First-principles data

We ran r²SCAN on Ge₂SiC (R3m) and found that its density of states within about 0.4 eV of the Fermi level is 0.098 states/eV per atom.